First-principles data

monoclinic IrLiNa2O4 in No. 10 by DFT-r2SCAN → rms displacement at 298 K (Na, a) 0.099 Å, rms displacement at 298 K (Na, b) 0.095 Å, rms displacement at 298 K (Na, c) 0.094 Å, rms displacement at 298 K (Li, a) 0.107 Å, rms displacement at 298 K (Li, b) 0.137 Å, rms displacement at 298 K (Li, c) 0.112 Å